Computed values

Crystal & Space group & Case & Theory & Remark & Result \\
\hline
periclase (magnesium oxide) & - & substitutional In impurity at the Mg site, charge +1, no free-carrier scattering & HSE06 (partly with r²SCAN force constants) + T-matrix and Boltzmann transport & the same calculation in r2SCAN missed its lab check on dopants that give free carriers; the defect's scattering is probably a little low & lattice thermal conductivity at 300 K (1e17 defects/cm³) 54.8 W/(m K); lattice thermal conductivity at 300 K (1e18 defects/cm³) 54.6 W/(m K); lattice thermal conductivity at 300 K (1e19 defects/cm³) 52.3 W/(m K); lattice thermal conductivity at 300 K (1e20 defects/cm³) 41.0 W/(m K); lattice thermal conductivity at 300 K (1e21 defects/cm³) 19.2 W/(m K) \\
c-boron nitride & - & substitutional Cl impurity at the N site, charge +1, 1 unpaired electron, no free-carrier scattering, 1e20 defects/cm³ & PBEsol (partly with r²SCAN force constants) + T-matrix and Boltzmann transport & the same calculation in r2SCAN missed its lab check on dopants that give free carriers; the defect's scattering is probably a little low; leaves out scattering by the defect's spin or reorientation; rough, as a distortion around the defect is nearly unstable; rough, as it relaxed to another structure than r2SCAN's; that move may be an artifact of one k-point & lattice thermal conductivity at 300 K (free paths limited by boundaries to 20 nm) 55.0 W/(m K); lattice thermal conductivity at 300 K (free paths limited by boundaries to 100 nm) 128 W/(m K); lattice thermal conductivity at 300 K (free paths limited by boundaries to 1000 nm) 213 W/(m K) \\
zinc blende indium phosphide & - & substitutional Bi impurity at the P site, neutral & PBEsol (partly with r²SCAN force constants) + T-matrix and Boltzmann transport & the same calculation in r2SCAN missed its lab check & lattice thermal conductivity at 300 K (1e17 defects/cm³) 50.6 W/(m K); lattice thermal conductivity at 300 K (1e18 defects/cm³) 46.9 W/(m K); lattice thermal conductivity at 300 K (1e19 defects/cm³) 35.2 W/(m K); lattice thermal conductivity at 300 K (1e20 defects/cm³) 18.6 W/(m K); lattice thermal conductivity at 300 K (1e21 defects/cm³) 7.40 W/(m K) \\
4H-SiC & P63mc & Li on C's site, 4H polytype, quasi-cubic (k) C site, charge +3, Li relaxed off the site, like an interstitial beside a vacancy, no free-carrier scattering, averaged over directions & HSE06 (partly with r²SCAN force constants) + T-matrix and Boltzmann transport & the same calculation in r2SCAN missed its lab check on dopants that give free carriers; the defect's scattering is probably a little low; rough, as it's largely extrapolated to long waves; from a small supercell, whose images affect the defect strongly & lattice thermal conductivity at 300 K (1e21 defects/cm³) 68.9 W/(m K) \\
zinc blende gallium antimonide & - & substitutional Zn impurity at the Ga site, charge -1, no free-carrier scattering, 1e20 defects/cm³ & PBEsol (partly with r²SCAN force constants) + T-matrix and Boltzmann transport & the same calculation in r2SCAN missed its lab check on dopants that give free carriers; the defect's scattering is probably a little low; the host's gap nearly or wholly closes in this functional & lattice thermal conductivity at 300 K (with only the defect's force-constant change) 27.0 W/(m K) \\
rutile GeO2 & P42/mnm & Si on Ge's site, neutral, 1e20 defects/cm³ & HSE06 (partly with r²SCAN force constants) + T-matrix and Boltzmann transport & the same calculation in r2SCAN missed its lab check & lattice thermal conductivity at 300 K (perpendicular to c) 40.8 W/(m K); lattice thermal conductivity at 300 K (along c) 64.5 W/(m K) \\
cubic aluminum antimonide & - & - & HSE06 (partly with r²SCAN force constants) + Boltzmann transport (3- and 4-phonon and isotope scattering) & only informally compared with measurements & lattice thermal conductivity at 300 K (free paths limited by boundaries to 20 nm) 6.60 W/(m K); lattice thermal conductivity at 300 K (free paths limited by boundaries to 100 nm) 18.9 W/(m K); lattice thermal conductivity at 300 K (free paths limited by boundaries to 1000 nm) 46.1 W/(m K) \\
zinc-blende AlAs & F-43m & In on Al's site, neutral, 1e20 defects/cm³ & HSE06 (partly with r²SCAN force constants) + T-matrix and Boltzmann transport & the same calculation in r2SCAN missed its lab check & lattice thermal conductivity at 300 K (free paths limited by boundaries to 20 nm) 7.60 W/(m K); lattice thermal conductivity at 300 K (free paths limited by boundaries to 100 nm) 16.2 W/(m K); lattice thermal conductivity at 300 K (free paths limited by boundaries to 1000 nm) 27.8 W/(m K) \\